DFT results

Crystal	Space group	Functional	Calculated lowest direct bandgap [eV]
monoclinic TaLuO$_4$	P2$_1$, #4	DFT-HSE06	4.932